monoclinic Pd2AsTe (space group P2_1/c, no. 14), (100)-oriented surface, 8.1 Å thick film | HSE12s | workfunction: 4.91 eV
rhombohedral ordered In0.5Al0.5P0.5Sb0.5 (space group R3m, no. 160), (11-20)-oriented surface, 10.5 Å thick film | HSE06 (remark: doubtful: it includes the strain energy of another functional's geometry) | surface energy σ: 0.29 J m-2
monoclinic Nb2NiGe2 (space group C2/m, no. 12), (001)-oriented surface, 8.2 Å thick film | PBEsol | surface energy σ: 2.07 J m-2
Ba4SrAu2O8 (space group I4/mmm) | HSE06 | E_f: -1.93 eV atom⁻¹
monoclinic ordered Ga0.75Al0.25As0.5Sb0.5 (space group Pm, no. 6), As_Sb (q = 0) defect (next to 4 Ga), supercell size: 32 atoms, reference: pure elements | MACE-MPA-0+D3(BJ) (machine-learned potential) | E_form: -0.49 eV
RhNi (space group I41/amd), (100) surface, 7.2 Å film | PBEsol | DOS near EF (about ±0.2 eV): 1.913 states/eV per atom
trigonal Hf6NiSe2 (space group P31m, no. 157), Ni_i (q = 0) defect, simulation box of 27 atoms | PBEsol+DMFT | maximum dynamically screened moment of a d shell in the paramagnetic state: 0.054 μ_B | max. d-shell μ_inst: 1.073 μ_B
NdRu4Sb12 (space group Im-3), neutral Sb-on-Ru antisite, 34-atom cell, from the pure elements | SevenNet-0 (machine-learned potential) | E_form: 2.02 eV